r2SCAN+rVV10 run on trigonal TaSi4C5 [#156], +0.75% biaxial strain in the (0001) plane finished: density of states within about 0.2 eV of the Fermi energy = 0.245 states/eV per atom
LDA run on hexagonal iron monoantimonide (FeSb) [#194], spins alternating (10-10) planes finished: density of states within about 0.4 eV of the Fermi energy = 0.891 states/eV per atom, largest local magnetic moment (spin contribution) = 1.973 μB
HSE06@PBE run on Hf2S3O [P21], +2.4% biaxial strain in the (001) plane, other dimensions held finished: computed smallest direct gap = 2.671 eV
Stillinger-Weber (force field) run on monoclinic HgZn7SeTe7 [#6] finished: Voigt–Reuss–Hill shear modulus = 21.84 GPa, Hill Young's modulus E_H = 58.11 GPa, isotropic Poisson ratio (VRH) = 0.331, isotropic aggregate V_P = 3.794 km s⁻¹, transverse elastic wave velocity in the polycrystal = 1.908 km s⁻¹, elastic Debye temperature θ_D = 209.3 K